We ran r2SCAN meta-GGA on monoclinic Zn2Au2Pd5(010) surface in C2/m (film 7.9 angstroms in thickness) and found that its work function is 4.88 eV.
When a (001) film of ScAs (about 14 Å thick, with Y for the outermost Sc) is calculated with DFT-LDA, the work function is 4.19 eV.
When orthorhombic CuAg(001) surface in Cmmm (film 4.1 angstroms in thickness) is calculated with GGA-PBEsol (remark: doubtful), the work function is 4.41 eV.
When monoclinic Zn2Au5(001) surface in C2/c (film 11.0 angstroms in thickness) is calculated with GAM, the work function is 4.47 eV.
We ran N12 on a (100)-oriented film of SnAg3 (~9 Å thick ({11-20} of the parent hexagonal lattice)) and found that its work function is 3.93 eV.
We ran GGA-PBEsol on orthorhombic In4Ni2MgCa(010) surface in Amm2 (film 10.5 angstroms in thickness) and found that its work function is 3.96 eV.
We ran HSE06 hybrid DFT on a (010)-oriented film of SnZn5Sc6 (t_film ≈ 7 Å, surface ∥ parent {110}_cubic, outermost Sc → Zr) and found that its work function is 3.91 eV.
When orthorhombic NiPt2Ta(100) surface in Pmmn (film 6.6 angstroms in thickness) is calculated with GGA-PBEsol, the work function is 5.07 eV.
We ran GGA-PBEsol on tetragonal Zn2BaAsSb(100) surface in P4/nmm (film 7.3 angstroms in thickness) and found that its work function is 3.71 eV.
We ran mTASK on neutral Te on the Bi site in a sheet of SiBiTe3 (30-atom supercell) and found that its work function is 3.88 eV.
When tetragonal VTa2Si2(100) surface in P4/mbm (film 6.4 angstroms in thickness) is calculated with GGA-PBEsol, the work function is 4.50 eV.
When orthorhombic Tb2B2C3(100) surface in Cmmm (film 5.0 angstroms in thickness) is calculated with GGA-PBEsol, the work function is 3.65 eV.
When a (110) film of MgSc3Pd2 (about 12 Å thick, with Zn for the outermost Mg) is calculated with GAM, the work function is 3.37 eV.
We ran r2SCAN meta-GGA on monoclinic SrSiAs2O8(100) surface in C2/m (film 11.8 angstroms in thickness) and found that its work function is 7.45 eV.
When the (11-20) surface of C40 VSi2 in P6222 (7.5 Å film) is calculated with HSE06 hybrid DFT, the work function is 4.42 eV. Measurements on VSi2 (P6222) find a work function of 3.2 eV (298 K).
We ran r2SCAN meta-GGA on the (110) surface of WMoGe4 in P4/mmm (9.3 Å film) and found that its work function is 4.35 eV.
When the (101) surface of Ag4Zn5Al in P4/mmm (11.0 Å film) is calculated with HSE06 hybrid DFT, the work function is 4.17 eV.
When a nanosheet of monoclinic Nb2HfTe6 in C2/m (number of layers: 2) is calculated with vdW-DF3-opt1, the work function is 5.03 eV.
When monoclinic SnSc5Te5(100) surface in C2/m (film 6.1 angstroms in thickness) is calculated with vdW-DF-C09, the work function is 3.73 eV.
We ran r2SCAN meta-GGA on hexagonal AlMoTiC(11-20) surface in P6_3mc (film 6.0 angstroms in thickness) and found that its work function is 3.66 eV.
We ran r2SCAN meta-GGA on the neutral Au vacancy in a sheet of CoAuF6 (32-atom supercell) and found that its work function is 7.98 eV.
We ran HISS on the (001) surface of ScZrGe in P4/nmm (7.5 Å film) and found that its work function is 3.01 eV.
When bcc gold(311) surface (film 9.3 angstroms in thickness) is calculated with HISS, the work function is 5.22 eV. In experiments on Au (Fm-3m), the work function is 5.31 eV (photoelectric).
We ran HISS+SOC on tetragonal Nb2Ta(001) surface in I4/mmm (film 9.8 angstroms in thickness) and found that its work function is 3.66 eV.